Compound, Space group, Case, Method, Remark, Result
Pt₃Cu₄, I4/mmm, "(001) facet, d_slab = 12.1 Å", HSE06, doubtful: it includes the strain energy of another functional's geometry, surface formation energy 1.87 J m-2
Fe₅Si₃, P6₃/mcm, "In(Fe) (15-fold site), site fraction 1/20", r2SCAN, doubtful, total spin magnetic moment of the cell 33.57 μB
CaCr₂B₆, Immm, -, PBEsol, -, "mean density of states in a window of roughly ±0.4 eV centred on EF 0.427 states/eV per atom; isotropic shear modulus μ (Hill approximation) 167.5 GPa; Hill Young's modulus EH 401.9 GPa; Hill-averaged Poisson ratio 0.200; polycrystalline longitudinal sound velocity 10.21 km s⁻¹; speed of sound (shear waves, polycrystal) 6.255 km s⁻¹"
Si₃C, Cmcm, "neutral V(Si) (next to 2 C), periodic cell with 32 atoms", r2SCAN, -, maximum host-atom displacement 0.427 Å
lead diselenide (PbSe₂), I4/mcm, "In(Pb), site fraction 1/8", optB88-vdW, -, calculated energy gap between occupied and unoccupied states 0.000 eV
PbCd₃S₄, Pm, "neutral Oᵢ, 32-atom supercell, referenced to the pure elements", PBEsol, -, E_f 0.10 eV
CoPt₂, I4₁/amd, "(001) facet, d_slab = 5.7 Å", r2SCAN+rVV10, -, vacuum work function 5.22 eV
diiron silicide (Fe₂Si), P3̄m1, "Cd(Si), site fraction 1/12", PBEsol, -, mean density of states in a window of roughly ±0.4 eV centred on EF 0.773 states/eV per atom; spin polarization ratio near the Fermi energy 19.72 %; total spin magnetic moment of the cell 23.27 μB; max. atomic spin moment ms 2.496 μB
Hf₅Ru₄Ni, P4/mmm, "(110) facet, d_slab = 9.0 Å", PBEsol, -, surface formation energy 2.31 J m-2
Sc₈As₄S₃, C2/m, "neutral V(Sc) (next to 2 As and 3 S), periodic cell with 30 atoms", HLE17, -, mean density of states in a window of roughly ±0.4 eV centred on EF 0.497 states/eV per atom
MgYGaS₄, Imma, "neutral Mg(Ga), periodic cell with 28 atoms", r2SCAN, doubtful, total spin magnetic moment of the cell 0.218 μB; max. atomic spin moment ms 0.033 μB
Zr4Co7Ge6, Im-3m, "Ag substituting for Zr, 1 in 8", vdW-DF2, -, mean density of states in a window of roughly ±0.4 eV centred on EF 0.544 states/eV per atom